Calculated properties

Q: What does r²SCAN give for the (010) surface of Hf2O (space group Pnnm)?
A: The γ_surf is 1.97 J/m2.

Task: estimate the r2SCAN+rVV10 result for the (123̄2) facet of rhombohedral Cu1 Sn15 Te16 (space group R3m, rhombohedral).
Answer: γ_surf 0.39 J/m2

Task: estimate the r²SCAN result for the (0001) facet of C14 FeBe₂ (space group P6₃/mmc, hexagonal).
Answer: γ_surf 2.88 J/m2

Q: What does r²SCAN give for the (100) facet of tetragonal Ca2 Eu2 In2 N1 (space group I4₁/amd, tetragonal)?
A: The γ_surf is 0.73 J/m2.